Calculated properties

## Ti at the Σ7 symmetric tilt grain boundary with [0001] tilt axis and (213̄0) boundary plane in hcp Ru, Γ = 1/0.61 atoms/nm²
RPBE results
remark: the same calculation in r2SCAN missed its lab check
ΔE_seg for the most stable segregation site, bulk Ru substitutional reference (negative = attractive): -0.94 eV

## Ti segregant at the N-terminated Ru(0001)/TiN(111) coincidence interface, solute occupying an Ru site 0.5 Å from the interface plane, one per 1.01 nm², surface cells matched 16:13, rotated by 13.9°, TiN strained 0.3% and 0.3%
r²SCAN results
remark: not checked against measurements; an idealized interface, with no sites tried inside the TiN
segregation energy relative to a substitutional site in bulk Ru (negative = favorable segregation): -1.45 eV